First-principles data

Compound, Space group, Case, Method, Remark, Result
VCoSi, F-43m, +2% uniaxial strain along [001], DFT-PBE, without LO-TO splitting, highest optical phonon frequency at Γ 358 cm⁻¹
O2 Pb1 Se1 Zr1, P4/mmm, -, MACE-MPA-0 (machine-learned potential), -, formation energy from the elements -1.92 eV atom⁻¹